Crystal, Space group, System, Functional, Result
BaAuGe (barium gold germanide), "P-6m2, hexagonal", "(11-20) surface plane, film 6.7 angstroms in thickness", r2SCAN meta-GGA, surface energy 0.74 J/m2
PdAuAg4, C2/m, "(010) surface, 4.1 Å film", r2SCAN meta-GGA, work function φ 4.61 eV
Ba4Sr3Ca2, C2/m, -, GGA-PBEsol, wavenumber of the lowest-lying optical phonon at the Brillouin zone centre (negative if imaginary) 38.87 cm-1
NbPt4Pd2, -, "(110) film, about 11 Å thick (on the ordered crystal's own axes)", GGA-PBEsol, work function φ 5.17 eV